slab model of the tetragonal HfO2 (101) surface (P42/nmc, free-standing, 8 cation layers), indexed with a = 3.6 Å, b = 3.6 Å, c = 5.2 Å, 4 × (O → 2 F) per 45 Å² surface cell on each side by r²SCAN+rVV10 (remark: not checked against measurements; it may have no barrier to the lower form; only metastable) → mean bond length of F bound to 2 cations (inside the film) 2.15 Å, mean Bader charge of F bound to 2 cations (inside the film) -0.78 e
the aqueous cleavage of the Si-Ge bond of SiH2(GeH3)-GeH3 (a cluster model of SiGe) by water, 1 further explicit water, in pure water, an alternative to the lowest path found, direct path with no adduct by DLPNO-CCSD(T)/CBS//B3LYP-D4 plus ωB97M-V/SMD solvation (remark: this method missed its lab check; ωB97M-V's barriers for Ge and SiGe are far above those from measured etch rates) → Gibbs energy barrier at 25 °C (largest rise from the reactants or any minimum reached first) 161.3 kJ/mol
a-In-Zn-O (cation ratio In:Zn = 1:5), Zn atom (bonded to 3 O and 1 H; to 4 O without the defect; 1.76 Å from the defect) at an O vacancy holding two H (charge +2; as one H on metal and a hydroxyl; the missing O was bonded to 2 In and 2 Zn; nearest metals Zn at 1.9 Å, Zn at 1.9 Å, In at 2.6 Å, In at 2.9 Å and Zn at 3.3 Å) by LAK on r²SCAN geometries (remark: such values missed their lab check; a learned potential made the glass) → quadrupole coupling C_Q of ⁶⁷Zn 22.5 MHz
reaction in water of the H2PO4⁻ anion with the silicon nitride model compound Si(OH)3-NHSi(OH)3 to break the Si–N bond, 3 additional explicit water molecules, 1 M etchant, associative mechanism by ωB97M-V/SMD//B3LYP-D4 (remark: this method missed its lab check) → electronic energy of the reactant complex relative to the separated reactants -80.2 kJ/mol, electronic energy of the first transition state relative to the separated reactants (Si-O forms) -35.3 kJ/mol, electronic energy of the intermediate relative to the separated reactants (adduct) -80.0 kJ/mol, electronic energy of the second transition state relative to the separated reactants (Si-N breaks) -65.4 kJ/mol, electronic energy of the product complex relative to the separated reactants -113.8 kJ/mol
O(2×1)/Mo(110) with threefold-hollow adsorption at θ_O = 0.5, surface Mo atom (bonded to 10 Mo, and to O of the adsorbate; 1.2 Å below the adsorbate-free surface's top heavy atom) beside reacted BuPO3H2 (split into C4H10O3P (on Mo) and H (on O)), adsorbed at an areal density of 0.55/nm² by r²SCAN on r²SCAN+rVV10 geometries (remark: other products may be lower) → Bader charge of Mo (ground state) 0.29 e, Bader charge of Mo (with the core hole, counting its charge) -0.14 e
F-43m phase of ZnTe with P-for-Te substitution at 6.25% of the Te positions (doping level 1.1×10²¹ cm⁻³), ordered neutral dopants, r2SCAN+rVV10 lattice parameters of the pristine host, spin-orbit coupling neglected by TASK on r²SCAN geometries (remark: not checked against measurements) → dopant scattering potential for holes (rms matrix element times cell volume, between states 0.73 Å⁻¹ apart and 0.23 eV from the band edge) 36 eV Å³
HfSiO4 [I41/amd], P on Si's site next to interstitial H, charge -1, spin 1/2, about C1 symmetry, nucleus: H with 1 P at 1.40 Å, part of the defect, 1.4 Å from the atom with the most spin by r²SCAN on HSE06 geometries (remark: this charge is never the stable one) → isotropic ¹H hyperfine coupling a 90.6 MHz, axial ¹H hyperfine coupling b (A∥ = a + 2b) 7.08 MHz, net spin on the atom (in its Voronoi cell) 0.079 electrons
(101) face of α-cristobalite (SiO2) bearing 4.9 single silanols (≡Si–OH) per square nanometre, reaction Zn-O-H* + Sn(NMe2)4 → Zn-O-Sn(NMe2)3* + HNMe2 (next cycle's ligand exchange; following O-H* + ZnMe2 → O-ZnMe* + CH4 and then O-ZnMe* + H2O → O-Zn(OH)* + CH4; the grafted Zn is bonded to one O and one OH of the surface), cell area 1.63 nm² by r²SCAN+rVV10 → zero-point correction to the activation barrier (from the adsorbed state) -0.09 eV, zero-point correction to the transition-state energy (relative to the separated reactants) -0.07 eV, zero-point correction to the adsorption energy before reaction 0.02 eV, zero-point correction to the reaction energy (from the separated reactants to the separated products) 0.01 eV
gas-phase proton-transfer reaction Zr(OH)2Cl2 + H2O → Zr(OH)3Cl + HCl by transition-state theory with Eckart tunneling on ωB97M-V//ωB97X-D3(BJ) (remark: this method missed its lab check on rates) → log10 of the rate constant in cm³ molecule⁻¹ s⁻¹ (100 °C, high-pressure limit) -16.3, log10 of the rate constant in cm³ molecule⁻¹ s⁻¹ (200 °C, high-pressure limit) -15.7, log10 of the rate constant in cm³ molecule⁻¹ s⁻¹ (300 °C, high-pressure limit) -15.2, log10 of the rate constant in cm³ molecule⁻¹ s⁻¹ (400 °C, high-pressure limit) -14.8
zinc-blende ZnS [F-43m, no. 216], Ag_Zn center, spin magnetic moments of 1 and 0 μB in charge states 0 and -1, respectively by HISS + one-dimensional multiphonon theory with HSE06 coupling (remark: from an extrapolated curve; other routes probably dominate; such values missed their lab check badly, and real capture can be far faster) → direct multiphonon capture cross-section at 300 K (hole capture at charge -1) 1.6e-15 cm²
H interstitial close to the Si(001)/Al2O3 interface, 0.2 Å into the amorphous Al2O3 from interface 1, the upper (001) face of Si against Al2O3, bonded to 1 O at charge +1, bonded to 1 Si at charge -1 by HSE (remark: one site in one model; a metastable level; its rebonding leaves an atom further out short of a bond; this method missed its lab check) → transition level above valence band of Si (0/-1) 0.42 eV, transition level below conduction band of Si (0/-1) 0.70 eV, transition level above valence band of amorphous Al2O3 (0/-1) 2.63 eV, transition level below conduction band of amorphous Al2O3 (0/-1) 2.81 eV
gas-phase proton-transfer reaction BBr(NH2)2 + NH3 → B(NH2)3 + HBr by ωB97X-D3(BJ) → activation entropy at 298 K and 1 bar (from separated reactants, singlet path) -144.0 J/(mol K), zero-point contribution to the activation enthalpy (from separated reactants, singlet path) 12.2 kJ/mol
a-Ga-Zn-O (cation ratio Ga:Zn = 1:5), Zn atom (neighbours O at 1.96, 1.96 and 2.05 Å; H at 1.68 Å; nearest metal Zn at 2.61 Å; 1.68 Å from the defect) at an O vacancy holding one H (charge -1; as H on metal; the missing O was bonded to 4 Zn; nearest metals Zn at 1.6 Å, Zn at 1.7 Å, Zn at 1.7 Å, Zn at 2.2 Å and Zn at 3.5 Å) by HSE06 ΔSCF on r²SCAN geometries (remark: not checked against measurements; a learned potential made the glass; metals trap two of the electrons, and in HSE06 such forms are almost never as stable as charge +1; without the cell's charged background, about 0.2 eV higher per unit of positive charge) → core-level Zn 2p binding-energy shift (relative to its element's mean in the defect-free film) 0.29 eV
bare MgO(100), ordered monolayer of the amine C12H27N (R-NH2 → RNH2*, R = dodecyl), 3.25 molecules per nm², 2 per cell by optB88-vdW on rev-vdW-DF2 geometries (remark: this kind of calculation missed its lab check; such changes were mostly too negative) → change in work function on coating (the step in the vacuum level, with no band bending) -1.39 eV
single Al adatom at an Mn-substituted B-type step of Al(111), with every second edge atom replaced by Mn by RPBE (remark: the same calculation in r2SCAN+rVV10 missed its lab check on metal adatoms; the added element's arrangement is assumed) → adsorption energy at the step's foot, from the free atom (negative if bound) -3.039 eV
diamond-cubic germanium, Ru_Ge center, at the measured lattice, charge -1, spin 1/2, about C3v symmetry, nucleus: Ge with 4 Ge at 2.44 to 2.45 Å, 10.16 Å from the atom with the most spin, mean of 3 alike by r²SCAN on HSE06 geometries (remark: sensitive to the k-mesh) → net spin on the atom (in its Voronoi cell) 0.009 electrons
tetragonal zirconium orthosilicate [I4_1/amd, no. 141], F_O center, N↑ − N↓ equivalent to 1 μB at q = 0 and 0 μB at q = -1, higher-lying local minimum at q = 0 by HSE (remark: one charge is never the lowest (negative U); such barriers missed their lab check, and real ones can be far lower) → classical capture barrier from the configuration-coordinate curves (electron capture at charge 0) 0.00 eV, Marcus capture barrier (electron capture at charge 0) 0.00 eV, classical capture barrier from the configuration-coordinate curves (hole capture at charge -1) 1.79 eV, Marcus capture barrier (hole capture at charge -1) 1.21 eV
wurtzite aluminum nitride [P6_3mc, no. 186], Y_Al-B_Al pair, charge 0, Cs symmetry, local vibrational mode: the 3rd highest of 3, mostly of atoms other than the defect's B, in a phonon gap by r²SCAN → share of the mode's kinetic energy (on an N 1.55 Å from the defect's B, the higher in share of 2 such) 0.27, share of the mode's kinetic energy (on an N 1.55 Å from the defect's B, the lower in share of 2 such) 0.26, share of the mode's kinetic energy (on a nearby Al) 0.07, share of the mode's kinetic energy (on an N 1.47 Å from the defect's B) 0.02
the reaction AlHI* → AlH* + I* on Al-terminated Ni2Al3(10-11) by harmonic transition-state theory on r²SCAN+rVV10//rev-vdW-DF2 (remark: the same calculation in rev-vdW-DF2 missed its lab check on barriers; the saddle has no imaginary mode on a rigid slab) → log10 of the forward rate constant in s⁻¹ (200 °C) 9.6, log10 of the forward rate constant in s⁻¹ (300 °C) 10.1, log10 of the forward rate constant in s⁻¹ (400 °C) 10.4, log10 of the backward rate constant in s⁻¹ (300 °C, per site at unit coverages) 5.3
corner-site Si(OH)-Si bond of a Si10 cluster model of H-terminated Si(111), oxidized in water by a H2O2 + HF mixture, +3 explicit H2O, [preassociated etchant] = 1 M, stepwise oxidation by ωB97M-V/SMD//B3LYP-D4 (remark: this method missed its lab check) → gas-phase electronic part of the Gibbs energy barrier at 25 °C 48.7 kJ/mol, continuum solvation part of the Gibbs energy barrier at 25 °C 7.1 kJ/mol, zero-point part of the Gibbs energy barrier at 25 °C -3.6 kJ/mol, thermal enthalpy part of the Gibbs energy barrier at 25 °C 4.5 kJ/mol, entropic (-TΔS) part of the Gibbs energy barrier at 25 °C 46.5 kJ/mol
HF-assisted aqueous H2O2 oxidation of Si-H in the SiH2(SiH3)-H model cluster of silicon, 3 more H2O in the explicit shell, preassociated etchant at 1 mol/L, alternative to the lowest route, oxidation in one elementary step by ωB97M-V/C-PCM//B3LYP-D4 (remark: this method missed its lab check) → Gibbs energy barrier at 25 °C (largest rise from the reactants or any minimum reached first) 146.9 kJ/mol
aqueous HF + H3O⁺ etch step on an oxidized Hf nitride surface (cluster HfF3-NH2, Hf-N bond broken), explicit solvation by 3 extra waters, 1 molar etchant in preassociated form, bond from metal to entering group formed first by PBE0-D3(BJ)/SMD//B3LYP-D4 (remark: this method missed its lab check; the metal has fewer neighbors than in many solids, so may react far more easily than its film; the metal may hold too few waters; ωB97M-V's barriers on metals are below measured ones) → Gibbs energy barrier at 25 °C (largest rise from the reactants or any minimum reached first) 54.1 kJ/mol, log10 of the Eyring rate per bond in s⁻¹ (25 °C, 1 mol/L of preassociated etchant) 3.3
non-crystalline Ga2O3, O atom (bonded to 3 Ga; 2.86 Å from the defect) at an O vacancy (charge 0; the missing O was bonded to 3 Ga; nearest metals Ga at 1.6 Å, Ga at 1.7 Å, Ga at 1.8 Å, Ga at 3.2 Å and Ga at 3.4 Å) by LAK on r²SCAN geometries (remark: such values missed their lab check; a learned potential made the glass) → quadrupole coupling C_Q of ¹⁷O 3.99 MHz
amorphous In-Ga-Zn oxide (In:Ga:Zn = 2:1:3), O atom (neighbours In at 2.13 Å (which has 5 O), In at 2.16 Å (5 O), In at 2.23 Å (6 O), In at 2.27 Å (6 O); 2.84 Å from the defect) at an O vacancy (charge 0; the missing O was bonded to 1 In, 1 Ga and 1 Zn; nearest metals Ga at 1.7 Å, Zn at 1.7 Å, In at 2.2 Å, In at 3.0 Å and Zn at 3.3 Å) by HSE06 on r²SCAN geometries (remark: such values missed their lab check; a learned potential made the glass) → quadrupole coupling C_Q of ¹⁷O 2.86 MHz, field-gradient asymmetry η 0.35